## WMo₃S₄Se₄ [No. 6], -1% biaxial strain in the (001) plane
PET-OMAD-S+D3(BJ) (machine-learned potential) results
mean atomic volume: 17.3 Å^3/atom

## Mg₂BiTe₂ [No. 194]
PET-OMat-S (machine-learned potential) results
remark: doubtful: it includes the strain energy of another functional's geometry
ΔH_f: -0.25 eV atom⁻¹

## K₂TaNbO₆ [No. 25]
PBE results
remark: doubtful: it includes the strain energy of another functional's geometry
ΔH_f: -2.58 eV atom⁻¹

## anatase TiO2 [I41/amd]
LDA results
calculated bandgap: 2.04 eV
experimental value: band gap = 3.2 eV (anatase, bulk value)